DFT results

r2SCAN predicts that monoclinic ordered YSc₀.₅In₀.₅N₂ (Cm, #8) (-2% (001) biaxial strain) has an energy relative to the unstrained structure of 12.50 meV atom⁻¹ and a direction-averaged in-plane stress σ_ip (positive for tension) of -7.764 GPa.

HSE06 predicts that trigonal VWS₃Se (P3m1, #156) has a max. atomic spin moment m_s of 1.098 Bohr magnetons.

SevenNet-l3i5 (machine-learned potential) predicts that cubic ZrBaO₃ (Pm3̄m, #221) (starting from the Amm2 structure) has a ΔE (vs. Pm3̄m phase) of 0.00 meV atom⁻¹.

SevenNet-0 (machine-learned potential) predicts that trigonal Co₂NiSi₆ (cobalt nickel silicide) (P3̄m1, #164) has a lowest zone-center optical phonon frequency (negative if imaginary) of 59.22 cm-1.

r2SCAN predicts that HfZrMo2N4 (Pmm2) (+2% biaxial strain in the (001) plane) has an a-axis lattice constant of 3.057 Å, a cell parameter along the b axis of 5.677 Å, a c of 5.141 Å, a ρ of 9.635 g/cm3, a mean nearest-neighbour distance of 2.219 Å and a shortest N–neighbor distance in the first coordination shell of 2.201 Å.

SevenNet-l3i5 (machine-learned potential) gives proustite (Ag₃AsS₃) (uniaxially strained by +3% along [0001], zero transverse strain) (remark: doubtful: it relaxed to a cell whose proportions differ from the given one's by over 8%) an energy relative to the unstrained structure of 0.918 meV atom⁻¹ and a uniaxial stress σ (positive in tension) of 0.428 GPa.

PET-MAD-S 1.6 (machine-learned potential) predicts that LaPt2GePb (Pmm2) (remark: without LO-TO splitting) has a highest optical phonon frequency at Γ of 222 cm-1.

r2SCAN+rVV10 gives tetragonal FeRu intermetallic (P4/mmm, #123) ([100] axis strained uniaxially by -1%) (remark: doubtful) a DOS within ~0.2 eV of E_F of 1.299 states/eV per atom, an avg. Fermi velocity v_F of 4.549 10⁵ m/s, an energy relative to the unstrained structure of 1.882 meV atom⁻¹ and a uniaxial stress σ (positive in tension) of -5.203 GPa.

LDA gives orthorhombic Sn₂ZrGeO₈ (Cmm2, #35) a volume per atom of 11.3 Å3/atom.

PBE+D3(BJ) gives InAuSe (Cmme) (remark: doubtful: it relaxed to a cell whose proportions differ from the given one's by over 8%) a formation energy from the elements of 0.12 eV per atom.

PBE gives monoclinic Sc₃InAl₂N₆ (scandium indium aluminum nitride) (Cm, #8) (remark: doubtful) a reciprocal of the direction-averaged inverse hole effective mass of 0.657 m0.

LDA gives trigonal ordered Sn₀.₅Ge₀.₂₅Si₀.₂₅ (P3m1, #156) ([0001] axis strained uniaxially by +3%) a volume per atom of 27.8 Å3/atom.

PET-OMAD-S (machine-learned potential) predicts that monoclinic Ga₂In₄P₅As (Pm, #6) (+2% (100) biaxial strain) has a volume per atom of 24.4 Å3/atom.

PBEsol predicts that orthorhombic Hf₃WO₈ (hafnium tungsten oxide) (C222, #21) (remark: without LO-TO splitting) has a highest optical phonon frequency at Γ of 767 cm-1.

PBEsol gives KLiMn3O6 (C2) a formation energy from the elements of -1.75 eV per atom.

PBEsol predicts that tetragonal Fe₁₃Mn₃ intermetallic (P4/mmm, #123) (+1.5% (001) biaxial strain) has an a-axis lattice constant of 5.661 Å, a c of 5.445 Å, a ρ of 8.477 g/cm3, a mean nearest-neighbour distance of 2.417 Å, a shortest Fe–neighbor distance in the first coordination shell of 2.413 Å and a largest Fe–ligand distance in the first coordination shell of 2.428 Å.

PBE predicts that trigonal ZnPbSeTe (P3m1, #156) has an electron effective mass of 0.32 m0.

PET-OMat-S (machine-learned potential) predicts that a 2D form of ordered W₀.₅Mo₀.₅SSe (isotropic in-plane strain of +1.5%) has an energy relative to the unstrained structure of 5.837 meV atom⁻¹ and a mean in-plane stress (σ_xx + σ_yy)/2 (negative in compression) of 1.997 N/m.

In the lab, MgSiO3 (enstatite, Pbca) shows a band gap of 8.8 eV (300 K, normal-incidence specular reflectance). LDA predicts that protoenstatite (MgSiO₃) has a computed min. direct gap of 4.829 eV.

PET-MAD-S 1.6 (machine-learned potential) gives tetragonal TaNb₂C₃ (tantalum niobium carbide) (I4/mmm, #139) a formation energy from the elements of -0.71 eV per atom.

PBEsol+U predicts that Ti2N2FBr (Pmm2) has an electron effective mass of 0.57 m0.

PBE gives ScGaN2 (P3m1) (on the lattice of ScAlN2) an incompressibility of 176 GPa.

PBE gives orthorhombic ordered Ca₀.₅Sr₀.₅ZrO₃ (Pmm2, #25) an incompressibility of 117 GPa.

HSE06 predicts that orthorhombic LiSe₂NbO₇ (Cmcm, #63) has a computed min. direct gap of 3.539 eV.